Simulation summary

With r2SCAN+rVV10, we obtain for a free-standing (010) film of 6 cation layers cut from polar orthorhombic (Pca21) ZrO2 (polar axis c, 2×1 cell, bare, doped with 2 La for Zr and 1 O vacancy per 54 Å² cell, dopants in the second cation layer) (remark: not checked against measurements) a mean change on doping in the bond vectors of cation layer 1 (counted from the face near the dopants) of 0.60 Å, a mean change on doping in the bond vectors of cation layer 2 (counted from the face near the dopants) of 0.72 Å, a mean change on doping in the bond vectors of cation layer 3 (counted from the face near the dopants) of 0.34 Å, a mean change on doping in the bond vectors of cation layer 4 (counted from the face near the dopants) of 0.09 Å, a mean change on doping in the bond vectors of cation layer 5 (counted from the face near the dopants) of 0.03 Å and a mean change on doping in the bond vectors of cation layer 6 (counted from the face near the dopants) of 0.01 Å.

Calculations on a free-standing (101) film of 6 cation layers cut from tetragonal (P42/nmc) ZrO2 (indexed on a 3.6 × 3.6 × 5.2 Å cell, with 2 H2O taken up on each face, doped with 1 Sr for Zr and 1 O vacancy per 45 Å² cell, dopants in the second cation layer) with r2SCAN+rVV10 (remark: not checked against measurements; includes a lasting rearrangement of the host) yield a mean change on doping in the bond vectors of cation layer 1 (counted from the face near the dopants) of 0.72 Å, a mean change on doping in the bond vectors of cation layer 2 (counted from the face near the dopants) of 0.55 Å, a mean change on doping in the bond vectors of cation layer 3 (counted from the face near the dopants) of 0.24 Å, a mean change on doping in the bond vectors of cation layer 4 (counted from the face near the dopants) of 0.07 Å, a mean change on doping in the bond vectors of cation layer 5 (counted from the face near the dopants) of 0.02 Å and a mean change on doping in the bond vectors of cation layer 6 (counted from the face near the dopants) of 0.03 Å.

With r2SCAN+rVV10, we obtain for a free-standing (10-10) film of 6 cation layers cut from wurtzite (P63mc) ZnO (2×1 cell, bare, doped with 1 In for Zn and 1 N for O per 34 Å² cell, dopants in the outermost cation layer) (remark: not checked against measurements) a mean change on doping in the bond vectors of cation layer 1 (counted from the face near the dopants) of 0.12 Å, a mean change on doping in the bond vectors of cation layer 2 (counted from the face near the dopants) of 0.05 Å, a mean change on doping in the bond vectors of cation layer 3 (counted from the face near the dopants) of 0.01 Å, a mean change on doping in the bond vectors of cation layer 4 (counted from the face near the dopants) of 0.00 Å, a mean change on doping in the bond vectors of cation layer 5 (counted from the face near the dopants) of 0.00 Å and a mean change on doping in the bond vectors of cation layer 6 (counted from the face near the dopants) of 0.00 Å.

With r2SCAN+rVV10, we obtain for a free-standing (101) film of 6 cation layers cut from tetragonal (P42/nmc) ZrO2 (indexed on a 3.6 × 3.6 × 5.2 Å cell, bare, doped with 2 Gd for Zr and 1 O vacancy per 45 Å² cell, dopants in the outermost cation layer) (remark: not checked against measurements) a mean change on doping in the bond vectors of cation layer 1 (counted from the face near the dopants) of 0.40 Å, a mean change on doping in the bond vectors of cation layer 2 (counted from the face near the dopants) of 0.43 Å, a mean change on doping in the bond vectors of cation layer 3 (counted from the face near the dopants) of 0.11 Å, a mean change on doping in the bond vectors of cation layer 4 (counted from the face near the dopants) of 0.03 Å, a mean change on doping in the bond vectors of cation layer 5 (counted from the face near the dopants) of 0.02 Å and a mean change on doping in the bond vectors of cation layer 6 (counted from the face near the dopants) of 0.05 Å.

With r2SCAN+rVV10, we obtain for an unsupported 6-cation-layer (001) slab cleaved from ferroelectric o-ZrO2 (Pca21) (polar axis c, 1×2 cell, with 2 × (OH⁻ added on the positive face and H⁺ added on the negative face), doped with 1 Nb for Zr and 1 N for O per 53 Å² cell, dopants in the outermost cation layer at the polarization's negative face) (remark: not checked against measurements) a mean change on doping in the bond vectors of cation layer 1 (counted from the polarization's positive face) of 0.00 Å, a mean change on doping in the bond vectors of cation layer 2 (counted from the polarization's positive face) of 0.00 Å, a mean change on doping in the bond vectors of cation layer 3 (counted from the polarization's positive face) of 0.01 Å, a mean change on doping in the bond vectors of cation layer 4 (counted from the polarization's positive face) of 0.01 Å, a mean change on doping in the bond vectors of cation layer 5 (counted from the polarization's positive face) of 0.05 Å and a mean change on doping in the bond vectors of cation layer 6 (counted from the polarization's positive face) of 0.12 Å.

With r2SCAN+rVV10, we obtain for an unsupported (110) slab of rutile SnO2 (space group P42/mnm) containing 6 cation layers (2×1 cell, bare, doped with 1 Ge for Sn per 43 Å² cell, dopants in the middle layers) (remark: not checked against measurements) a mean change on doping in the bond vectors of cation layer 1 (counted from the surface, mean of both faces) of 0.01 Å, a mean change on doping in the bond vectors of cation layer 2 (counted from the surface, mean of both faces) of 0.01 Å and a mean change on doping in the bond vectors of cation layer 3 (counted from the surface, mean of both faces) of 0.05 Å.

With r2SCAN+rVV10, we obtain for a free-standing Hf0.5Zr0.5O2 slab (parent phase: tetragonal P42/nmc, orientation: (101), cation layers: 6) (indexed on a 3.6 × 3.6 × 5.2 Å cell, Hf and Zr in alternate planes, bare, doped with 1 Ce for Hf per 45 Å² cell, dopants in the second cation layer) (remark: not checked against measurements) a mean change on doping in the bond vectors of cation layer 1 (counted from the face near the dopants) of 0.25 Å, a mean change on doping in the bond vectors of cation layer 2 (counted from the face near the dopants) of 0.16 Å, a mean change on doping in the bond vectors of cation layer 3 (counted from the face near the dopants) of 0.06 Å, a mean change on doping in the bond vectors of cation layer 4 (counted from the face near the dopants) of 0.02 Å, a mean change on doping in the bond vectors of cation layer 5 (counted from the face near the dopants) of 0.01 Å and a mean change on doping in the bond vectors of cation layer 6 (counted from the face near the dopants) of 0.01 Å.

With r2SCAN+rVV10, we obtain for an unsupported 6-cation-layer (100) slab cleaved from ferroelectric o-Hf0.5Zr0.5O2 (Pca21) (polar axis c, Hf and Zr in alternate planes, 1×2 cell, bare, doped with 1 Si for Hf per 51 Å² cell, dopants in the outermost cation layer at the face with the lower vacuum level before doping) (remark: not checked against measurements; the doped film is only metastable) a mean change on doping in the bond vectors of cation layer 1 (counted from the face with the higher vacuum level before doping) of 0.01 Å, a mean change on doping in the bond vectors of cation layer 2 (counted from the face with the higher vacuum level before doping) of 0.02 Å, a mean change on doping in the bond vectors of cation layer 3 (counted from the face with the higher vacuum level before doping) of 0.02 Å, a mean change on doping in the bond vectors of cation layer 4 (counted from the face with the higher vacuum level before doping) of 0.05 Å, a mean change on doping in the bond vectors of cation layer 5 (counted from the face with the higher vacuum level before doping) of 0.20 Å and a mean change on doping in the bond vectors of cation layer 6 (counted from the face with the higher vacuum level before doping) of 0.28 Å.

With r2SCAN+rVV10, we obtain for a free-standing (-111) film of 6 cation layers cut from monoclinic (P21/c) ZrO2 (bare, doped with 1 Ta for Zr and 1 N for O per 44 Å² cell, dopants in the second cation layer) (remark: not checked against measurements) a mean change on doping in the bond vectors of cation layer 1 (counted from the face near the dopants) of 0.07 Å, a mean change on doping in the bond vectors of cation layer 2 (counted from the face near the dopants) of 0.10 Å, a mean change on doping in the bond vectors of cation layer 3 (counted from the face near the dopants) of 0.04 Å, a mean change on doping in the bond vectors of cation layer 4 (counted from the face near the dopants) of 0.02 Å, a mean change on doping in the bond vectors of cation layer 5 (counted from the face near the dopants) of 0.01 Å and a mean change on doping in the bond vectors of cation layer 6 (counted from the face near the dopants) of 0.00 Å.

Calculations on an isolated (0001)-oriented La2O3 film with 6 cation layers, taken from the hexagonal P-3m1 structure (indexed on a 3.9 × 3.9 × 6.1 Å cell, 2×2 cell, bare, doped with 1 Lu for La per 53 Å² cell, dopants in the middle layers) with r2SCAN+rVV10 (remark: not checked against measurements) yield a mean change on doping in the bond vectors of cation layer 1 (counted from the surface, mean of both faces) of 0.04 Å, a mean change on doping in the bond vectors of cation layer 2 (counted from the surface, mean of both faces) of 0.04 Å and a mean change on doping in the bond vectors of cation layer 3 (counted from the surface, mean of both faces) of 0.11 Å.